DFT results

SiHBr3 on the Si-terminated ZrSi2(021) surface (axes c < a < b) by r2SCAN+rVV10//rev-vdW-DF2 (remark: the same calculation in rev-vdW-DF2 missed its lab check on binding energies) → Gibbs adsorption energy within the harmonic approximation at 200 °C and 10 Pa 0.78 eV, Gibbs adsorption energy within the harmonic approximation at 300 °C and 10 Pa 1.03 eV, Gibbs adsorption energy within the harmonic approximation at 400 °C and 10 Pa 1.28 eV
rhombohedral LaAlO3 (R-3c), Ti on Al's site by r2SCAN meta-GGA (remark: the spin is unsure) → unpaired-electron count n_unp at a net charge of +1 0.0, unpaired-electron count n_unp at a net charge of 0 1, unpaired-electron count n_unp at a net charge of -1 2, m_loc(Ti), q = 0, PAW-sphere projection 0.78 μB, m_loc(Ti), q = -1, PAW-sphere projection 1.20 μB